DFT results

chalcopyrite ZnGeP2 in I-42d, -1% biaxial strain in the (001) plane
functional: PET-OMat-S+D3(BJ) (machine-learned potential)
strain energy per atom: 1.620 meV per atom
mean in-plane stress (negative in compression): -1.342 GPa

zinc-blende ZnS in F-43m, +1.6% biaxial strain in the (110) plane
functional: r2SCAN meta-GGA
strain energy per atom: 4.617 meV per atom
mean in-plane stress (negative in compression): 2.335 GPa

Ga3 In1 Se2 Te2 in R3m, -0.5% biaxial strain in the (0001) plane
functional: r2SCAN+D4
strain energy per atom: 0.429 meV per atom
mean in-plane stress (negative in compression): -0.485 GPa

zinc-blende AlN, +3.38% shear strain between [110] and [001]
functional: MACE-MPA-0 (machine-learned potential)
strain energy per atom: 6.318 meV per atom
shear stress: 5.632 GPa

gamma′-GaSe, -4.5% biaxial strain in the (0001) plane, other dimensions held
functional: rev-vdW-DF2
strain energy per atom: 41.18 meV per atom
mean in-plane stress (negative in compression): -6.159 GPa

2H-MoTe2, -1% biaxial strain in the (0001) plane
functional: rev-vdW-DF2
strain energy per atom: 2.790 meV per atom
mean in-plane stress (negative in compression): -1.559 GPa

ordered Ga0.5Al0.5Sb in P3m1, +2% uniaxial strain along [0001], other dimensions held
functional: DFT (PBEsol)
strain energy per atom: 3.486 meV per atom
uniaxial stress σ (positive in tension): 2.159 GPa

wurtzite CdSe in P63mc, -1% biaxial strain in the (11-20) plane
functional: bond-order (force field)
strain energy per atom: 1.319 meV per atom
mean in-plane stress (negative in compression): -0.861 GPa

Cd5 S1 Se5 Zn1 in R3, +1% biaxial strain in the (0001) plane, other dimensions held
functional: DFT (PBEsol)
strain energy per atom: 2.032 meV per atom
mean in-plane stress (negative in compression): 1.204 GPa

MgTe in F-43m, +1.2% uniaxial strain along [110]
functional: DFT-LDA
strain energy per atom: 0.450 meV per atom
uniaxial stress σ (positive in tension): 0.407 GPa

As5 B1 Ga4 in I-4m2, -1% uniaxial strain along [100]
functional: r2SCAN+D4
strain energy per atom: 0.918 meV per atom
uniaxial stress σ (positive in tension): -1.444 GPa

ordered Sn0.125Ge0.125Si0.75 in P-42m, -1.2% biaxial strain in the (001) plane
functional: r2SCAN meta-GGA
strain energy per atom: 3.244 meV per atom
mean in-plane stress (negative in compression): -1.969 GPa

O3 Pt1 Sr1 in Imma, +2% biaxial strain in the (100) plane, other dimensions held
functional: DFT (PBEsol)
strain energy per atom: 12.31 meV per atom
mean in-plane stress (negative in compression): 7.596 GPa

wurtzite BeS, +0.75% biaxial strain in the (11-20) plane
functional: r2SCAN meta-GGA
strain energy per atom: 1.052 meV per atom
mean in-plane stress (negative in compression): 1.657 GPa

ordered Sc0.5Al0.5N in P-4m2, -1% biaxial strain in the (110) plane
functional: PET-MAD-S 1.6+D3(BJ) (machine-learned potential)
strain energy per atom: 1.298 meV per atom
mean in-plane stress (negative in compression): -1.831 GPa

InGa6P7 in R3m, -1% biaxial strain in the (0001) plane
functional: MACE-MPA-0 (machine-learned potential)
strain energy per atom: 2.154 meV per atom
mean in-plane stress (negative in compression): -1.610 GPa

GeSiO4 in Cmmm, +1.6% biaxial strain in the (010) plane, other dimensions held
functional: WC
strain energy per atom: 10.32 meV per atom
mean in-plane stress (negative in compression): 11.88 GPa

AcAgOSe in P4/nmm, +1.5% biaxial strain in the (110) plane, other dimensions held
functional: DFT-LDA
strain energy per atom: 4.487 meV per atom
mean in-plane stress (negative in compression): 2.473 GPa

Ge1 Pt3 Si2 Ti1 Zr2 in Imm2, +2.25% shear strain between [010] and [001]
functional: r2SCAN meta-GGA
strain energy per atom: 2.422 meV per atom
shear stress: 1.866 GPa

ordered Cd0.4Zn0.6Te in I-4m2, +2.4% shear strain between [100] and [001]
functional: r2SCAN meta-GGA
strain energy per atom: 1.449 meV per atom
shear stress: 0.622 GPa

gamma-InSe, +3% uniaxial strain along [1-100], other dimensions held
functional: r2SCAN+D3(BJ)
strain energy per atom: 5.548 meV per atom
uniaxial stress σ (positive in tension): 2.011 GPa

monoclinic ZnWO4, -2.4% uniaxial strain along [001]
functional: SevenNet-0 (machine-learned potential)
strain energy per atom: 3.426 meV per atom
uniaxial stress σ (positive in tension): -3.916 GPa

Al4 C4 Si1 in P63mc, +3% uniaxial strain along [1-100]
functional: MS2
strain energy per atom: 9.840 meV per atom
uniaxial stress σ (positive in tension): 9.360 GPa

Ga1 Sb1 in R-3m, -2% uniaxial strain along [0001]
functional: DFT (PBEsol)
strain energy per atom: 3.211 meV per atom
uniaxial stress σ (positive in tension): -1.808 GPa

S2 Se2 Te1 Zn5 in R3m, -1.5% biaxial strain in the (10-10) plane
functional: SG4
strain energy per atom: 3.835 meV per atom
mean in-plane stress (negative in compression): -1.770 GPa

ordered Mg0.5Zn0.5O in P4/mmm, -1% uniaxial strain along [110]
functional: SCAN+rVV10
strain energy per atom: 0.777 meV per atom
uniaxial stress σ (positive in tension): -2.603 GPa

C3 Lu2 N6 in R32, +2.25% biaxial strain in the (10-10) plane, other dimensions held
functional: PET-MAD-S 1.6 (machine-learned potential)
strain energy per atom: 11.90 meV per atom
mean in-plane stress (negative in compression): 5.297 GPa

Cd1 Mg2 O6 Zn3 in P3m1, -0.8% biaxial strain in the (10-10) plane
functional: DFT-LDA
strain energy per atom: 1.401 meV per atom
mean in-plane stress (negative in compression): -2.892 GPa

Cl2 Cs2 I2 Mg1 in I4/mmm, -1.5% uniaxial strain along [100]
functional: DFT (PBEsol)
strain energy per atom: 0.616 meV per atom
uniaxial stress σ (positive in tension): -0.351 GPa

Sc2GaAlN4 in P2/m, +2% uniaxial strain along [100]
functional: DFT (PBEsol)
strain energy per atom: 3.828 meV per atom
uniaxial stress σ (positive in tension): 6.216 GPa

zinc-blende SiGe in F-43m, +2% biaxial strain in the (110) plane, other dimensions held
functional: AM05
strain energy per atom: 10.05 meV per atom
mean in-plane stress (negative in compression): 3.570 GPa

Ag5 Ba2 La1 S1 Se5 in Cm, +1% biaxial strain in the (010) plane, other dimensions held
functional: r2SCAN meta-GGA
strain energy per atom: 1.777 meV per atom
mean in-plane stress (negative in compression): 1.060 GPa